First-principles data

compound & symmetry & method & result & expt. \\
\hline
GdAg₇V₈O₈F₃₂ & P1 & r2SCAN meta-GGA & ρ 4.72 g/cm3; signed distance to the hull of all other phases (positive above) 22 meV per atom; E_coh 4.63 eV/atom & - \\
Al₃BC & P6₃/mmc & r2SCAN meta-GGA & ρ 2.85 g/cm3; E_coh 5.11 eV/atom & - \\
Rh (rhodium) & P6₃/mmc & r2SCAN meta-GGA & ρ 12.44 g/cm3; signed distance to the hull of all other phases (positive above) 15 meV per atom; E_coh 5.43 eV/atom; D(EF) 1.30 per eV per atom & Rh (fcc, Fm-3m): density = 12.45 g/cm³, cohesive energy = 5.75 eV per atom \\
Ba₃Ag₂Sc₂O₅Te₂ & I4/mmm & r2SCAN meta-GGA & ρ 6.33 g/cm3; signed distance to the hull of all other phases (positive above) 19 meV per atom; E_coh 5.31 eV/atom & - \\
ThRu₄Ge₂ & P4₂/mnm & r2SCAN meta-GGA & ρ 11.20 g/cm3; signed distance to the hull of all other phases (positive above) 88 meV per atom; E_coh 6.00 eV/atom; D(EF) 0.88 per eV per atom & - \\
Pb₂AcBr₂F₅ & P4/nmm & r2SCAN+rVV10 & ρ 8.05 g/cm3; signed distance to the hull of all other phases (positive above) 37 meV per atom; E_coh 4.69 eV/atom & - \\
CsLi₁₁TaSb₃S₁₆ & P2₁ & r2SCAN+rVV10 & ρ 2.81 g/cm3; signed distance to the hull of all other phases (positive above) 29 meV per atom; E_coh 3.72 eV/atom & - \\
ZnPtO₃ & R3̄ & r2SCAN meta-GGA & ρ 9.44 g/cm3; signed distance to the hull of all other phases (positive above) 40 meV per atom; E_coh 4.15 eV/atom & - \\
AuGeTeO₆ & C2 & r2SCAN meta-GGA & ρ 7.42 g/cm3; E_coh 3.93 eV/atom & - \\
CuZn26O27 & I4/mmm & r2SCANh & ρ 7.01 g/cm3; signed distance to the hull of all other phases (positive above) 104 meV per atom & - \\
Ti3Si2 & P63/mmc & r2SCAN meta-GGA & ρ 4.37 g/cm3; signed distance to the hull of all other phases (positive above) 23 meV per atom; E_coh 5.46 eV/atom; D(EF) 0.49 per eV per atom & - \\
Ta₃Ir₄Zn & P2/m & DFT-LDA & ρ 19.11 g/cm3; signed distance to the hull of all other phases (positive above) 87 meV per atom; D(EF) 0.60 per eV per atom & - \\
Ag₂Nb₂WO₈F₂ & Aem2 & r2SCAN+rVV10 & ρ 6.81 g/cm3; E_coh 5.80 eV/atom & - \\
Rb₂Na₁₂Sr₃Te₁₀ & R3̄m & vdW-DF-cx & ρ 3.48 g/cm3; signed distance to the hull of all other phases (positive above) 99 meV per atom & - \\
AcWN₃ & R3c & r2SCAN meta-GGA & ρ 11.08 g/cm3; signed distance to the hull of all other phases (positive above) -80 meV per atom; E_coh 6.37 eV/atom & - \\
Sr₂TeF₂ & P3̄m1 & r2SCAN+rVV10 & ρ 4.69 g/cm3; signed distance to the hull of all other phases (positive above) 113 meV per atom; E_coh 4.89 eV/atom & - \\
SnO2 & Pnma & r2SCAN+rVV10 & ρ 6.51 g/cm3; E_coh 4.90 eV/atom & SnO2 (P42/mnm): cohesive energy = 4.76 eV per atom (heats of formation); SnO2 (cassiterite, P42/mnm): density = 6.99 g/cm³ (gem-quality mineral) \\
Hf₃W₄C₇ & P6₃/mmc & r2SCAN meta-GGA & ρ 14.51 g/cm3; signed distance to the hull of all other phases (positive above) 35 meV per atom; E_coh 7.98 eV/atom; D(EF) 0.08 per eV per atom & - \\
MgMo₆Cl₁₄ & R3̄ & r2SCAN+rVV10 & ρ 3.54 g/cm3; signed distance to the hull of all other phases (positive above) -3 meV per atom; E_coh 4.00 eV/atom & - \\
Rb3La2AuS4 & R-3m & r2SCAN meta-GGA & ρ 4.41 g/cm3; E_coh 4.31 eV/atom & - \\
Ir₂AgP₂Cl & P4/nmm & r2SCAN meta-GGA & ρ 8.19 g/cm3 & - \\
CHS₃ & P2₁ & r2SCAN+rVV10 & ρ 1.95 g/cm3; signed distance to the hull of all other phases (positive above) 44 meV per atom; E_coh 3.86 eV/atom & - \\
CsTlTe₂ & C2/c & r2SCAN+rVV10 & ρ 5.60 g/cm3; signed distance to the hull of all other phases (positive above) 30 meV per atom; E_coh 2.71 eV/atom & - \\
SnS & R3 & r2SCAN+rVV10 & ρ 4.97 g/cm3; signed distance to the hull of all other phases (positive above) 64 meV per atom; E_coh 3.73 eV/atom & SnS (Pnma): cohesive energy = 682 kJ/mol (heats of formation); SnS (herzenbergite, Pnma): density = 5.22 g/cm³ \\
wurtzite magnesium telluride & - & r2SCAN meta-GGA & ρ 3.73 g/cm3; signed distance to the hull of all other phases (positive above) -526 meV per atom; E_coh 3.05 eV/atom & density = 3.85 g/cm³ (wurtzite); MgTe (phase not stated): cohesive energy = 2.86 eV per atom (heats of formation) \\
Hf15N16 & Im-3m & r2SCAN meta-GGA & ρ 13.12 g/cm3; signed distance to the hull of all other phases (positive above) 27 meV per atom; E_coh 7.44 eV/atom; D(EF) 0.26 per eV per atom & - \\
Mn₃N & P6₃22 & r2SCAN meta-GGA & ρ 6.25 g/cm3; signed distance to the hull of all other phases (positive above) 45 meV per atom; E_coh 3.95 eV/atom; D(EF) 0.46 per eV per atom & - \\
MgZnGaSbN4 & Pc & r2SCAN+rVV10 & ρ 5.57 g/cm3; signed distance to the hull of all other phases (positive above) 2 meV per atom; E_coh 3.99 eV/atom & - \\
Zr₃Pt & Pm3̄n & r2SCAN meta-GGA & ρ 9.66 g/cm3; E_coh 6.29 eV/atom; D(EF) 1.209 per eV per atom & - \\
Mg₄UON₄ & I4/m & r2SCAN meta-GGA & ρ 6.07 g/cm3; signed distance to the hull of all other phases (positive above) 75 meV per atom; E_coh 5.00 eV/atom & - \\
CdBeO₂ & I4̄2d & r2SCAN meta-GGA & ρ 6.15 g/cm3; signed distance to the hull of all other phases (positive above) 108 meV per atom; E_coh 4.65 eV/atom & - \\
AgCuIn₂Te₄ & I4̄2m & r2SCAN+rVV10 & ρ 5.99 g/cm3; E_coh 3.13 eV/atom & - \\